Computed values

crystal, system, functional, ⁶⁷Zn quadrupolar coupling constant CQ [MHz], net spin within the atom's Voronoi cell [electrons]
ZnO, "complex of a missing Zn atom and Cu on the Zn site, charge -1, spin 1, about Cs symmetry, nucleus: Zn with 4 O at 1.95 to 2.03 Å, 3.22 Å from the atom with the most spin, mean of 2 alike", r2SCAN on HSE06 geometries, 9.31, 0.007